At the PBEsol level, AgMnS2 [P6_3/mmc] shows a magnetic moment of 0.52 μB per atom.

According to r2SCAN, NpF3 [P6_3/mmc] has a magnetic moment of 1.00 μB per atom.